Task: estimate the transition-state theory on optB88-vdW//r2SCAN+rVV10 (no better than guessing on published processes) result for the initial uptake of (cyclopentadienyl)tris(dimethylamido)hafnium after the inhibitor C6H6 (100 Pa; a layer with a one-molecule gap in each cell wherever it stays) on clean W(110) vs. amorphous SiO2 with 4.1 OH/nm² (p_precursor = 10 Pa) (remark: r2SCAN+rVV10 missed its lab check on sticking probabilities; first steps on ideal surfaces, not a film's selectivity; one patch of a glass that a learned potential made; the limits are for a further step that takes 1 s or no time; the slab has a lower form; this approach missed its lab check on selectivity; uptake on W(110) is rough).
Answer: lower bound on log10(r_uptake on W(110) / r_uptake on SiO2) at 150 °C -2.4 and upper limit of the log10 uptake-rate ratio W(110)/SiO2 at 150 °C 0.0